DFT results

| Crystal | Symmetry | Theory | Result |
|---|---|---|---|
| La2Zn15Al2 | R-3m | r2SCAN | interband ε2 (3 eV) 16; interband ε2 (5 eV) 5.9 |
| Y3Ga2Al3 | Cmcm | r2SCAN | electrons per atom (filled shells, Y 4d) 2.1; band centre from the Fermi level (filled shells, Y 4d) -1.87 eV; electrons per atom (filled shells, Ga 4s) 1.0; band centre from the Fermi level (filled shells, Ga 4s) -7.04 eV; electrons per atom (filled shells, Ga 4p) 2.4; band centre from the Fermi level (filled shells, Ga 4p) -2.89 eV |
| LaAlIrO<sub>6</sub> | P-31c, trigonal | r2SCAN | shear modulus 57.3 GPa; Young's modulus 153 GPa; Poisson ratio 0.33; density 6.53 g/cm³; hydrostatic bulk modulus 149 GPa; universal anisotropy index 0.91 |
| BaDy<sub>2</sub>S<sub>4</sub> | Pnma, orthorhombic | r2SCAN+rVV10 shifted to the HSE06 gap | refractive index at 589 nm (along a) 2.43; refractive index at 589 nm (along b) 2.50; refractive index at 589 nm (along c) 2.48 |
| ZnIn2F4 | P21/m | r2SCAN+rVV10 shifted to the HSE06 gap | refractive index at long wavelengths 2.36; electronic permittivity 5.57; refractive index at 589 nm 2.75; birefringence at long wavelengths 0.572; birefringence at 589 nm 0.929; onset of direct absorption at 1 per μm 1.50 eV |
| HgCo2S4 | Fd-3m | r2SCAN | energy above hull 21 meV/atom; cohesive energy 3.52 eV/atom; density 6.20 g/cm³; formation energy with spin-orbit coupling -0.428 eV/atom |
| VNi<sub>6</sub>Ge | P4/mmm, tetragonal | r2SCAN | nearest neighbours (Ni–Ni) 2.47 Å; nearest neighbours (V–Ni) 2.47 Å; nearest neighbours (Ni–Ge) 2.49 Å |
| PrRuSi2 | P21/m | r2SCAN | permittivity at 633 nm (ε1) 6.8; permittivity at 633 nm (ε2) 14 |